Computed values

PBE gives YScAlN3 (11-20) (space group P3m1) (8.0 Å film) (remark: doubtful: it includes the strain energy of another functional's geometry) a surface energy σ of 2.19 J/m².
PBE gives the (010) surface of CoPdNi2 (space group C2/m) (5.2 Å film) a work function Φ of 4.48 eV.